Computed values

amorphous InGaZnO4 (cooled at 270 K/ps), O atom (neighbours Ga at 1.91 Å (which has 4 O), Ga at 1.94 Å (5 O), In at 2.17 Å (4 O); 3.69 Å from the defect) at interstitial H (charge -1; as H on metal; nearest metals In at 1.8 Å, Zn at 2.1 Å, In at 2.8 Å, Ga at 3.1 Å and Zn at 3.3 Å) by r2SCAN meta-GGA (remark: not checked against measurements; a learned potential made the glass; usually not the lowest form at this charge; includes a lasting rearrangement of the glass; without the cell's charged background, about 0.2 eV higher per unit of positive charge; with the core hole its sign may differ) -> initial-state O 1s binding-energy shift (relative to its element's mean in the defect-free film) 0.06 eV, initial-state O 1s binding-energy shift (relative to the same atom without the defect) 0.49 eV